- clean (110) surface of molybdenum in comparison with amorphous TiO2 bearing 4.1 OH per square nanometer, initial uptake of bis(tert-butylimido)bis(dimethylamido)molybdenum with no inhibitor, partial pressure of the precursor: 10 Pa: transition-state theory on rev-vdW-DF2//r2SCAN+rVV10 (no better than guessing on published processes) (remark: this method missed its lab check on sticking probabilities; first steps on ideal surfaces, not a film's selectivity; one patch of a glass that a learned potential made; the limits are for a further step that takes 1 s or no time; this approach missed its lab check on selectivity; uptake on Mo(110) may be too high) log10 uptake-rate ratio, Mo(110) over TiO2, at 350 °C (lower bound) 0.5, upper limit of log10 of the uptake rate on Mo(110) over that on TiO2 at 350 °C 2.1